- monoclinic ordered Hf$_{0.5}$Ti$_{0.5}$S$_{2}$ (P2$_{1}$), (1 0 0) surface plane, d$_{slab}$ = 17.4 Å: DFT-LDA (remark: doubtful: it includes the strain energy of another functional's geometry) surface formation energy 0.7 J m⁻²
- tetragonal ordered Ga$_{0.4}$Al$_{0.6}$N (I4/mmm), (1 1 0) surface plane, d$_{slab}$ = 8.2 Å: r2SCAN meta-GGA surface formation energy 1.3 J m⁻²
- hexagonal FeHf$_{2}$V$_{3}$ (P6$_{3}$/mmc), (10$\bar{1}$0) surface plane, d$_{slab}$ = 4.4 Å: HSE06 hybrid DFT (remark: doubtful: it includes the strain energy of another functional's geometry) surface formation energy 2.4 J m⁻²
- Li2TeF6 (P-31m), (10-10) surface, 13.1 Å film: HSE06 hybrid DFT (remark: doubtful: it includes the strain energy of another functional's geometry) surface formation energy 0.2 J m⁻²
- tetragonal MgMnP (P4/nmm), (1 0 0) surface plane, d$_{slab}$ = 9.3 Å: HSEsol (remark: doubtful: it includes the strain energy of another functional's geometry) surface formation energy 1.0 J m⁻²
- LiN3 (R-3m), (11-20) surface, 9.7 Å film: MACE-MPA-0 (machine-learned potential) surface formation energy 0.3 J m⁻²
- triclinic As$_{2}$Ni$_{8}$Sn (P$\bar{1}$), (0 0 1) surface plane, d$_{slab}$ = 12.0 Å: DFT (PBEsol) surface formation energy 1.7 J m⁻²
- orthorhombic Co$_{5}$Cu$_{2}$ (Immm), (1 0 0) surface plane, d$_{slab}$ = 6.2 Å: BEEF-vdW (remark: doubtful: it includes the strain energy of another functional's geometry) surface formation energy 2.2 J m⁻²
- tetragonal Ru$_{4}$Ti$_{5}$Zn (P4/mmm), (1 1 0) surface plane, d$_{slab}$ = 8.6 Å: HSE06 hybrid DFT (remark: doubtful: it includes the strain energy of another functional's geometry) surface formation energy 2.7 J m⁻²
- cubic Rh$_{2}$ScZr (Fm$\bar{3}$m), (1 1 0) surface plane, d$_{slab}$ = 4.6 Å: r2SCAN meta-GGA surface formation energy 1.5 J m⁻²
- trigonal BiCs$_{2}$F$_{6}$ (P$\bar{3}$m1), (10$\bar{1}$0) surface plane, d$_{slab}$ = 22.4 Å: r2SCAN meta-GGA surface formation energy 0.2 J m⁻²
- YLF (lithium yttrium fluoride), (0 0 1) surface plane, d$_{slab}$ = 8.0 Å: r2SCAN+SOC surface formation energy 0.8 J m⁻²